Computed values

| crystal | symmetry | case | method | specific surface energy [J m-2] |
|---|---|---|---|---|
| tetragonal SnTe3 | P4/mmm | (110) face, 9.4 Å film | MACE-MPA-0 (machine-learned potential) | 0.19 |